Computed values

MgPtIn4 (I4/mcm), (100) surface, 3.4 Å film
functional: r2SCAN
remark: doubtful
density of states within about 0.2 eV of the Fermi level: 0.383 states/eV per atom

NaSrRu2O6 (sodium strontium ruthenium oxide) (No. 26), neutral vacancy on the strontium sublattice, 40-atom cell
functional: r2SCAN
remark: doubtful
density of states within about 0.4 eV of the Fermi level: 0.351 states/eV per atom
spin polarisation near the Fermi level: 37.44 %
net spin moment of the cell: 19.68 μB

Sn8C4AsPSe2 (No. 44)
functional: HSE06
density of states within about 0.4 eV of the Fermi level: 0.191 states/eV per atom

Co-Sn compound Co2Sn3 (No. 194), (0001) slab, 18.9 Å film
functional: optB88-vdW
density of states within about 0.2 eV of the Fermi level: 0.730 states/eV per atom

L12 TaRh3, aluminum atom occupying a rhodium lattice site, 8.33% Al
functional: MS-PBEl
density of states within about 0.4 eV of the Fermi level: 0.459 states/eV per atom

ordered In0.5Ga1.5NAs (No. 160), silicon atom occupying a nitrogen lattice site (next to 3 Ga and 1 In), 1 in 8
functional: PET-MAD-S 1.6 (machine-learned potential)
substitution energy: 0.47 eV

BAl4PSb2As2 (No. 6)
functional: r2SCAN
energy of formation: -0.23 eV per atom

ordered In0.125Ga0.875P0.25As0.75 (No. 35), neutral indium antisite on the gallium site (site 1 of 5), 32-atom cell
functional: HSE06
computed widest gap near the Fermi level: 1.465 eV
computed gap between filled and empty levels: 1.465 eV

TiSi3C4(0 1 0) surface (No. 8), 6.3 Å film
functional: PBEsol
electron affinity: 3.80 eV

Ga2SiTe (No. 122)
functional: r2SCAN
hole mass (harmonic mean over directions): 0.166 m_e
shear modulus (Hill average): 35.61 GPa
Young's modulus (Hill average): 88.50 GPa
elastic constant C11: 90.78 GPa
elastic constant C12: 40.55 GPa
elastic constant C13: 40.13 GPa

Pd-Pt-Cu compound PdPtCu2 (No. 123)
functional: HSE06
remark: doubtful: it includes the strain energy of another functional's geometry
energy of mixing from PdCu and PtCu in the Pm-3m structure: -9.056 meV/atom

Zr2Ni2GeSb (No. 43)
functional: optB88-vdW
density of states within about 0.4 eV of the Fermi level: 0.413 states/eV per atom

Pt-Pd-Ni compound Pt6PdNi (No. 123), neutral palladium antisite on the platinum site (next to 4 Pd and 8 Pt), 32-atom cell
functional: r2SCAN
mean outward shift of the defect site's first shell of neighbours: -0.003 Å

beta-BaZrF6(1 1 0) surface, 9.5 Å film
functional: PBEsol
computed band gap: 6.34 eV

CaScTaIr2 (I-4m2), (100) surface, 4.3 Å film
functional: r2SCAN
mean distance to the nearest neighbour: 2.547 Å
distance between the film's outermost nuclei: 2.802 Å
shortest distance between two atoms: 2.372 Å

La-Cu compound La3Cu (No. 44), (1 0 0) slab, 5.4 Å film
functional: r2SCAN
work function: 2.99 eV